Simulation summary

A F_C center in 4H-silicon carbide (4H polytype, hexagonal (h) C site, neutral, 1 unpaired electron, F relaxed off the site, 1e20 defects/cm³) was studied in PBEsol (partly with r2SCAN force constants) + T-matrix and Boltzmann transport (remark: the same calculation in r2SCAN missed its lab check; leaves out scattering by the defect's spin or reorientation; may not be converged in the phonon mesh; from a small supercell, whose images affect the defect strongly; rough, as an atom is too loosely held to be harmonic), where its lattice thermal conductivity at 300 K (perpendicular to c) equals 133 W/(m K) and its lattice thermal conductivity at 300 K (along c) equals 122 W/(m K).